r2SCAN+rVV10//rev-vdW-DF2 gives the dissociation of adsorbed SiH4 into adsorbed SiH3 and H on Si-precovered Ru(10-15) (5.9 Si atoms per nm²) (in-plane cell area 1.35 nm²) (remark: not checked against measurements; it may split as it lands) a reaction energy relative to isolated adsorbed species, without coadsorbate interactions of -1.25 eV. r2SCAN on HSE06 geometries predicts that a nearest-neighbor O(N)–Hf(Al) pair in wurtzite aluminium nitride (charge -1, spin 1/2, about Cs symmetry, nucleus: N with 3 Al at 1.86 to 1.89 Å and 1 Hf at 2.09 Å, 2.09 Å from the atom with the most spin, mean of 2 alike) has a ¹⁴N quadrupole coupling constant e²qQ/h of -0.80 MHz and a Voronoi atomic spin population ρ of 0.044 electrons.